When the etch step (*O)3SiF + HF(g) → (*O)2SiF2 + *OH (HF breaking the Si-O back bond) on amorphous SiO2 surface with 1.4 free OH/nm² (Si site with initial bond lengths Si-F 1.58 Å and Si-O 1.63, 1.63, 1.65 Å, breaking the 1.65 Å bond, 1.45 nm² cell) is calculated with HSE06-D3(BJ)//r2SCAN+rVV10 with a ωB97M-V cluster correction (remark: not checked against measurements; one patch of a glass that a learned potential made; one site of one small amorphous model; the surface is metastable, as it has a lower form), the reactant adsorption energy (negative if bound) is -0.56 eV.
We ran ωB97M-V//r2SCAN+rVV10 on the etch step (*Si)2(*SiH)SiH + NH3(g) → (*Si)(*SiH)SiH(NH2) + *SiH (NH3 breaking the Si-Si back bond) on Si(100) 2×1 with both atoms of every dimer bearing one H (surface area of 1.18 nm² per cell) (remark: not checked against measurements) and found that its adsorption energy before reaction (negative if bound) is -0.31 eV and its ΔE_rxn (separated reactants → product) is 0.22 eV.
When the etch step (*N)2(*NH)Si(NH2) + HF(g) → (*N)2(*NH)SiF + NH3(g) (HF replacing NH2) on amorphous Si3N4 slab bearing 4.3 NH2 and 4.3 NH per square nanometer of surface (scission of the 1.71 Å bond at the Si with starting Si-N bonds of 1.71, 1.71, 1.81 and 1.85 Å, in-plane cell area 1.16 nm²) is calculated with r2SCAN+rVV10 (remark: not checked against measurements; one patch of a glass that a learned potential made; one site of one small amorphous model; the surface is metastable, as it has a lower form), the reactant adsorption energy (negative if bound) is -0.68 eV and the reaction energy ΔE at the most favourable site found (isolated reactants to isolated products) is -1.01 eV.
When the etch step Cl2(g) → 2 Cl (together on the site's own Si), with the surface's Ge-Si (the named bond) and Si-Cl parted (the first reaction of Cl2 near the Si-Ge back bond of (*Ge)(*Si)SiCl2; once the site has reacted with 1 Cl2) on Cl-terminated Si0.5Ge0.5(100)-(2×1) surface with one Cl per dimer atom (surface area of 1.22 nm² per cell) is calculated with rev-vdW-DF2//r2SCAN+rVV10 (remark: not checked against measurements; includes the strain of a crowded layer; one random arrangement of the alloy), the adsorption energy before reaction (negative if bound) is -0.19 eV and the ΔE_rxn (separated reactants → product) is -1.90 eV.